Relaxed structures from a DFT study of V on B's site at the perfect screw dislocation in BN (F-43m)

They can include metastable forms and reference structures, such as a clean host or a free molecule. Learned potentials proposed many of the starting structures, and made any amorphous part.

The defect in the dipole's cell (B287N288V, net moment 2 μB), relaxed in r2SCAN:
576
Lattice="13.5706 -12.5353 1.2763 13.1723 12.5353 -1.2763 0 0 10.2107" pbc="T T T"
N 7.887 5.992 -0.597
B 9.382 6.491 -0.468
N 10.877 3.886 -0.35
N 16.783 6.032 -0.363
B 18.264 6.559 -0.441
N 9.387 8.036 -0.438
N 15.313 3.934 -0.278
B 12.353 4.42 -0.309
B 16.784 4.473 -0.335
N 12.347 5.984 -0.331
B 13.821 6.522 -0.309
N 13.816 8.086 -0.281
B 10.862 8.573 -0.327
B 15.286 8.624 -0.278
N 13.866 1.825 -0.159
B 15.321 2.37 -0.196
N 10.863 10.134 -0.236
N 15.269 10.191 -0.197
B 12.317 10.682 -0.16
B 9.502 0.194 0.008
B 25.117 0.232 0.014
B 2.745 0.287 0.024
B 13.901 0.256 -0.021
N 11.042 -2.399 0.25
B 16.897 -1.813 0.194
N 8.149 -0.385 0.242
B 7.047 0.388 0.245
N 2.71 1.854 0.169
V 20.409 -0.012 0.31
B 4.16 2.4 0.253
N 4.161 3.955 0.342
B 19.956 -3.895 0.523
N 19.949 -2.308 0.488
B 8.082 -1.858 0.477
N 7.129 1.865 0.509
B 22.002 2.34 0.487
N 22.025 3.911 0.503
B 5.638 4.476 0.461
B 7.132 6.531 0.611
N 20.524 1.941 0.695
B 6.575 -3.898 0.76
N 6.572 -2.335 0.811
B 8.648 2.331 0.795
N 8.64 3.893 0.768
B 19.01 4.48 0.804
N 19.012 6.032 0.786
N 5.088 -4.416 0.859
B 21.59 -1.93 0.882
N 17.527 3.957 0.926
B 10.13 4.408 0.87
N 10.125 5.966 0.854
B 11.605 6.497 0.927
B 16.039 6.546 0.938
B 17.523 2.401 1.019
N 13.099 3.907 0.998
B 14.569 4.446 0.99
N 14.564 6.01 0.965
N 11.603 8.058 0.959
N 16.033 8.11 0.964
B 13.072 8.598 1.01
B 3.553 -1.805 1.083
N 11.655 1.798 1.078
N 16.065 1.853 1.102
B 13.113 2.34 1.078
N 13.061 10.163 1.092
B 14.515 10.708 1.125
N 21.756 -0.502 1.169
N 10.284 -0.319 1.34
N 14.649 -0.263 1.297
N 18.884 -0.285 1.347
N 25.866 -0.287 1.253
N 3.5 -0.232 1.254
B 11.709 0.225 1.264
B 22.987 0.2 1.333
B 0.557 0.258 1.297
B 4.923 0.325 1.334
B 16.081 0.285 1.255
B 14.692 -1.832 1.431
N 11.869 -10.732 1.472
B 13.323 -10.191 1.473
B 13.259 -3.937 1.548
N 13.242 -2.374 1.467
B 10.293 -1.879 1.523
N 4.907 1.881 1.527
N 13.304 -8.627 1.553
B 14.77 -8.089 1.56
N 14.761 -6.529 1.586
B 11.799 -6.032 1.63
B 16.232 -5.994 1.612
N 11.793 -4.473 1.602
N 16.22 -4.437 1.589
B 17.691 -3.909 1.634
N 17.649 -2.362 1.554
B 19.093 -1.799 1.593
N 22.813 1.78 1.603
B 10.329 -8.116 1.683
N 10.323 -6.557 1.703
N 8.834 -2.418 1.698
B 6.366 2.411 1.711
N 19.212 -6.508 1.762
B 8.827 -3.95 1.769
N 6.388 3.946 1.786
B 7.33 -5.998 1.942
N 20.707 -4.449 1.885
B 21.256 4.439 1.863
N 7.33 -4.442 1.951
B 19.765 2.371 2.046
N 19.76 3.941 2.023
B 7.885 4.437 1.958
N 7.886 5.991 1.957
B 22.219 -3.987 2.088
B 9.381 6.489 2.09
B 18.265 6.556 2.111
N 9.386 8.031 2.122
B 4.338 -3.895 2.197
N 22.246 -2.476 2.183
B 5.787 -1.793 2.247
N 9.424 1.779 2.228
N 10.877 3.885 2.203
B 12.352 4.42 2.244
B 16.784 4.472 2.216
N 12.347 5.983 2.223
N 16.783 6.031 2.19
B 13.821 6.521 2.244
B 10.862 8.57 2.231
N 4.319 -2.324 2.279
B 23.705 -1.891 2.339
N 18.27 1.872 2.283
B 10.892 2.316 2.282
N 15.312 3.934 2.275
N 13.816 8.085 2.273
B 15.286 8.623 2.276
N 10.864 10.127 2.324
N 13.865 1.825 2.395
B 15.321 2.369 2.358
N 15.268 10.19 2.356
B 12.317 10.678 2.398
N 1.307 -0.259 2.534
N 23.727 -0.321 2.534
N 5.696 -0.204 2.534
B 13.9 0.255 2.535
B 18.243 0.314 2.499
N 12.463 -0.29 2.582
N 16.817 -0.239 2.59
B 9.502 0.194 2.561
B 25.126 0.229 2.588
B 2.745 0.287 2.579
N 14.08 -10.708 2.709
B 15.532 -10.165 2.744
B 12.493 -1.857 2.721
B 16.894 -1.812 2.747
N 2.71 1.854 2.722
B 11.101 -10.21 2.826
N 15.518 -8.602 2.826
N 14.006 -4.453 2.837
B 15.471 -3.917 2.831
N 11.041 -2.4 2.803
N 15.444 -2.352 2.753
N 8.149 -0.385 2.795
B 7.047 0.388 2.797
B 4.16 2.4 2.806
N 11.083 -8.644 2.902
B 12.554 -8.112 2.861
B 16.985 -8.064 2.882
N 12.545 -6.549 2.885
N 16.982 -6.507 2.912
B 14.016 -6.014 2.862
B 11.047 -3.956 2.889
N 4.161 3.955 2.895
B 9.573 -6.033 3.025
B 18.462 -5.981 2.99
N 9.573 -4.484 3.003
N 18.456 -4.424 2.97
N 19.942 -2.348 3.029
B 8.082 -1.859 3.03
B 22.024 2.321 3.017
B 5.638 4.477 3.014
N 8.083 -6.538 3.149
B 19.945 -3.902 3.074
N 7.129 1.865 3.062
N 22.013 3.891 3.053
B 7.132 6.533 3.164
B 6.575 -3.899 3.313
N 20.507 1.849 3.278
B 8.648 2.33 3.348
N 8.64 3.892 3.321
B 19.013 4.47 3.345
N 19.013 6.027 3.335
N 5.088 -4.418 3.412
N 6.572 -2.335 3.364
B 21.46 -1.871 3.375
B 10.13 4.407 3.424
N 10.125 5.966 3.408
B 20.416 0.377 3.523
N 17.529 3.953 3.475
B 14.569 4.446 3.542
N 14.564 6.01 3.518
B 11.605 6.497 3.481
B 16.039 6.546 3.49
N 11.603 8.057 3.513
N 16.034 8.11 3.516
B 3.553 -1.805 3.636
N 21.532 -0.395 3.582
N 11.655 1.798 3.632
B 13.113 2.34 3.631
B 17.529 2.398 3.556
N 13.099 3.907 3.551
B 13.072 8.597 3.563
N 13.06 10.162 3.647
N 16.068 1.854 3.653
B 14.515 10.707 3.679
N 25.867 -0.289 3.817
N 3.499 -0.232 3.808
N 19.061 -0.211 3.842
B 11.708 0.225 3.817
B 22.886 0.194 3.837
B 16.083 0.285 3.805
N 10.284 -0.319 3.894
N 14.648 -0.262 3.855
B 0.557 0.258 3.856
B 4.923 0.325 3.887
N 11.872 -10.732 4.029
B 13.325 -10.19 4.028
N 13.242 -2.374 4.021
B 14.692 -1.83 3.984
N 13.305 -8.626 4.106
B 14.771 -8.088 4.113
N 14.763 -6.526 4.14
N 16.227 -4.427 4.142
B 13.259 -3.937 4.101
N 17.68 -2.328 4.102
B 10.293 -1.879 4.076
B 19.148 -1.789 4.125
N 22.801 1.777 4.149
N 4.907 1.881 4.08
B 10.327 -8.124 4.234
B 11.798 -6.034 4.182
B 16.236 -5.99 4.165
N 11.792 -4.475 4.155
B 17.703 -3.896 4.183
N 10.32 -6.563 4.256
N 19.213 -6.508 4.315
B 8.827 -3.951 4.322
N 8.834 -2.419 4.251
B 6.366 2.411 4.264
N 6.388 3.947 4.339
N 20.705 -4.448 4.437
B 21.257 4.436 4.412
B 7.33 -6.001 4.492
N 7.33 -4.444 4.504
B 7.886 4.438 4.51
N 7.886 5.993 4.509
B 22.204 -3.958 4.627
B 19.739 2.404 4.628
N 19.76 3.942 4.573
B 9.378 6.497 4.638
B 4.338 -3.895 4.748
N 22.212 -2.422 4.705
N 16.783 6.031 4.74
B 18.265 6.556 4.66
N 9.379 8.048 4.666
N 4.319 -2.325 4.831
B 5.787 -1.793 4.8
N 9.424 1.779 4.781
N 18.272 1.88 4.835
B 10.892 2.316 4.834
N 10.877 3.885 4.756
N 15.313 3.934 4.826
B 12.353 4.42 4.797
B 16.784 4.472 4.765
N 12.348 5.983 4.775
B 13.822 6.521 4.797
N 13.817 8.084 4.825
B 10.857 8.577 4.779
B 15.286 8.623 4.828
B 23.674 -1.88 4.877
N 13.866 1.826 4.947
B 15.322 2.371 4.906
N 10.851 10.135 4.87
N 15.269 10.19 4.908
B 12.308 10.68 4.946
B 18.284 0.327 5.028
N 1.306 -0.26 5.089
N 12.464 -0.29 5.135
N 23.662 -0.32 5.06
N 5.697 -0.204 5.086
N 16.855 -0.233 5.122
B 9.502 0.194 5.114
B 25.093 0.227 5.128
B 2.745 0.287 5.133
B 13.9 0.256 5.087
N 14.08 -10.708 5.263
B 15.532 -10.165 5.298
N 15.455 -2.346 5.303
B 12.493 -1.856 5.273
B 16.911 -1.803 5.292
N 8.149 -0.385 5.348
N 2.71 1.854 5.275
B 11.099 -10.217 5.375
N 15.519 -8.601 5.379
B 12.553 -8.113 5.413
B 16.986 -8.063 5.435
N 12.545 -6.55 5.438
B 14.017 -6.013 5.414
N 14.009 -4.45 5.389
B 11.047 -3.956 5.442
B 15.477 -3.912 5.383
N 11.041 -2.4 5.356
B 7.047 0.389 5.35
B 4.16 2.4 5.358
N 4.161 3.955 5.448
N 11.079 -8.648 5.454
N 16.983 -6.504 5.465
B 18.463 -5.979 5.542
N 18.459 -4.418 5.522
B 9.573 -6.035 5.577
N 9.573 -4.485 5.556
B 19.946 -3.9 5.625
N 19.945 -2.338 5.58
B 8.082 -1.859 5.583
N 7.129 1.865 5.615
B 22.025 2.331 5.569
N 22.013 3.895 5.605
B 5.639 4.477 5.567
N 8.083 -6.541 5.7
B 7.133 6.534 5.717
N 20.5 1.867 5.835
B 6.576 -3.899 5.864
N 6.572 -2.335 5.916
B 21.451 -1.861 5.922
B 8.648 2.331 5.901
N 8.64 3.893 5.873
B 19.008 4.483 5.899
N 19.012 6.032 5.885
N 5.088 -4.418 5.963
N 17.527 3.957 6.026
B 10.129 4.409 5.975
N 10.124 5.968 5.957
B 11.604 6.499 6.031
B 16.039 6.546 6.042
B 20.408 0.398 6.122
B 17.523 2.405 6.109
N 13.099 3.907 6.103
B 14.569 4.447 6.094
N 14.565 6.01 6.07
N 11.602 8.059 6.062
N 16.034 8.11 6.068
B 13.072 8.598 6.113
B 3.554 -1.805 6.188
N 21.515 -0.382 6.17
N 11.655 1.799 6.184
N 16.07 1.856 6.203
B 13.113 2.341 6.182
N 13.06 10.163 6.194
B 14.515 10.707 6.228
B 16.097 0.289 6.347
N 10.284 -0.319 6.446
N 14.658 -0.26 6.4
N 25.847 -0.289 6.362
N 3.5 -0.232 6.36
N 19.053 -0.201 6.384
B 11.708 0.225 6.369
B 22.877 0.2 6.388
B 0.548 0.258 6.404
B 4.923 0.325 6.439
B 14.698 -1.828 6.533
N 11.864 -10.736 6.579
B 13.322 -10.193 6.579
N 13.245 -2.372 6.573
B 10.293 -1.879 6.628
N 4.907 1.881 6.632
N 13.303 -8.627 6.658
B 14.771 -8.088 6.665
N 14.764 -6.525 6.692
B 11.799 -6.033 6.735
B 16.237 -5.989 6.717
N 11.794 -4.474 6.707
N 16.229 -4.425 6.694
B 13.261 -3.936 6.653
B 17.705 -3.895 6.736
N 17.683 -2.323 6.654
B 19.144 -1.787 6.671
N 22.802 1.783 6.696
B 10.328 -8.122 6.786
N 10.32 -6.562 6.808
N 8.834 -2.419 6.804
B 6.366 2.411 6.816
N 19.213 -6.507 6.867
B 8.827 -3.95 6.874
N 6.389 3.947 6.892
B 7.33 -5.999 7.043
N 20.705 -4.446 6.989
B 21.258 4.446 6.966
N 7.33 -4.443 7.056
N 19.756 3.963 7.122
B 7.886 4.438 7.063
N 7.886 5.994 7.062
B 22.204 -3.957 7.177
B 19.733 2.442 7.174
B 9.38 6.495 7.188
B 18.264 6.56 7.214
N 9.384 8.042 7.214
B 4.338 -3.895 7.3
N 22.21 -2.418 7.259
N 9.424 1.779 7.333
N 10.877 3.886 7.308
B 12.353 4.42 7.349
B 16.783 4.474 7.319
N 12.348 5.984 7.327
N 16.783 6.032 7.293
B 13.822 6.522 7.349
B 10.861 8.576 7.328
N 4.32 -2.324 7.383
B 23.674 -1.878 7.427
B 5.788 -1.793 7.352
N 18.269 1.892 7.387
B 10.892 2.316 7.386
N 15.313 3.934 7.378
N 13.816 8.085 7.376
B 15.286 8.623 7.38
N 10.861 10.135 7.416
N 13.866 1.826 7.498
B 15.321 2.371 7.459
N 15.269 10.19 7.46
B 12.315 10.681 7.494
N 1.305 -0.26 7.636
N 23.651 -0.316 7.614
N 5.697 -0.204 7.638
B 13.902 0.257 7.636
B 18.265 0.345 7.567
N 12.465 -0.289 7.685
N 16.851 -0.227 7.67
B 9.502 0.194 7.666
B 25.091 0.23 7.679
B 2.745 0.287 7.682
N 14.077 -10.71 7.814
B 15.531 -10.166 7.85
B 12.494 -1.856 7.825
B 16.907 -1.8 7.842
N 2.71 1.854 7.827
B 11.099 -10.215 7.926
N 15.518 -8.602 7.932
N 14.01 -4.449 7.941
B 15.478 -3.912 7.935
N 11.042 -2.399 7.908
N 15.456 -2.344 7.854
N 8.149 -0.385 7.9
B 7.047 0.389 7.902
B 4.16 2.4 7.91
N 11.08 -8.646 8.006
B 12.553 -8.112 7.966
B 16.986 -8.063 7.987
N 12.545 -6.549 7.99
N 16.984 -6.505 8.017
B 14.018 -6.013 7.967
B 11.048 -3.955 7.994
N 4.161 3.955 8
B 9.574 -6.032 8.13
B 18.464 -5.98 8.095
N 9.573 -4.483 8.108
N 18.459 -4.418 8.076
N 19.946 -2.341 8.132
B 8.082 -1.859 8.135
B 22.035 2.344 8.115
B 5.639 4.477 8.119
B 19.947 -3.905 8.178
N 7.129 1.865 8.167
N 22.018 3.902 8.157
N 8.084 -6.537 8.252
N 20.512 1.905 8.341
B 7.133 6.533 8.271
B 6.576 -3.898 8.417
N 8.64 3.893 8.426
N 19.01 6.038 8.439
N 5.088 -4.416 8.515
N 6.572 -2.335 8.468
B 21.457 -1.881 8.481
B 20.412 0.455 8.524
B 8.648 2.331 8.453
B 10.13 4.409 8.527
B 19.005 4.492 8.456
N 10.125 5.967 8.509
N 17.526 3.96 8.58
B 14.569 4.446 8.648
N 14.565 6.01 8.623
B 11.605 6.499 8.584
B 16.039 6.546 8.596
N 11.603 8.059 8.614
N 16.034 8.11 8.621
B 3.554 -1.805 8.74
N 11.656 1.799 8.736
B 13.113 2.341 8.735
B 17.521 2.407 8.67
N 13.099 3.907 8.656
B 13.072 8.599 8.666
N 13.061 10.164 8.747
N 21.502 -0.382 8.779
N 16.067 1.856 8.756
B 14.516 10.708 8.781
N 14.651 -0.26 8.949
N 25.86 -0.287 8.906
N 3.5 -0.232 8.911
N 19.039 -0.193 8.912
B 11.709 0.225 8.921
B 16.084 0.29 8.899
N 10.285 -0.319 8.998
B 22.899 0.209 8.961
B 0.554 0.258 8.951
B 4.923 0.325 8.991
N 11.863 -10.735 9.13
B 13.322 -10.193 9.131
N 13.244 -2.373 9.124
B 14.695 -1.829 9.086
N 13.303 -8.627 9.211
B 14.771 -8.089 9.218
N 14.764 -6.526 9.244
N 16.229 -4.426 9.247
B 13.26 -3.936 9.205
N 17.676 -2.323 9.206
B 10.294 -1.878 9.181
B 19.122 -1.794 9.204
N 22.804 1.78 9.246
N 4.907 1.881 9.184
B 10.33 -8.118 9.34
B 11.799 -6.032 9.287
B 16.237 -5.99 9.27
N 11.794 -4.473 9.259
B 17.705 -3.899 9.291
N 10.322 -6.56 9.36
N 19.213 -6.507 9.42
B 8.828 -3.949 9.427
N 8.834 -2.418 9.356
B 6.366 2.411 9.369
N 6.388 3.946 9.444
N 20.707 -4.443 9.543
B 21.259 4.448 9.525
B 7.33 -5.995 9.598
N 7.33 -4.441 9.608
B 7.886 4.437 9.615
B 22.217 -3.97 9.727
N 19.753 3.973 9.67
N 22.237 -2.448 9.806
B 19.744 2.446 9.763
B 4.338 -3.895 9.854
N 4.319 -2.324 9.936
B 5.787 -1.793 9.905
N 9.424 1.779 9.886
N 18.262 1.889 9.948
B 10.892 2.316 9.939
B 23.7 -1.882 9.973
N 1.307 -0.259 10.188
N 12.465 -0.289 10.238
N 23.704 -0.313 10.152
N 5.696 -0.204 10.191
N 16.818 -0.234 10.217
B 18.212 0.337 10.166
N 14.079 -10.709 10.366
B 15.531 -10.165 10.402
N 15.448 -2.35 10.407
B 12.493 -1.856 10.378
B 11.098 -10.214 10.481
N 15.518 -8.602 10.484
B 12.553 -8.113 10.519
B 16.986 -8.063 10.54
N 12.545 -6.55 10.543
B 14.016 -6.014 10.52
N 14.007 -4.452 10.494
B 11.048 -3.955 10.547
B 15.473 -3.917 10.489
N 11.08 -8.645 10.559
N 16.984 -6.505 10.569
B 18.465 -5.979 10.647
N 18.462 -4.415 10.628
B 9.574 -6.03 10.683
N 9.574 -4.482 10.66
N 8.085 -6.534 10.806
